Computed values

Within r²SCAN, a (001)-oriented surface of titanium zinc oxide (Ti₃Zn₂O) (P4₁32, No. 213) (5.1 Å film) is found to have a vacuum work function of 3.70 eV.
Ba2PtCuSb2 (P-6m2) was studied in HISS (remark: doubtful), where its average DOS within approximately ±0.4 eV of the Fermi level equals 0.250 states/eV per atom.